compound  symmetry  case  theory  calculated direct band gap [eV]
monoclinic Cd3Zn2Se3Te2  No. 8  uniaxially strained by -2.25% along [100], zero transverse strain  DFT-PBEsol  0.521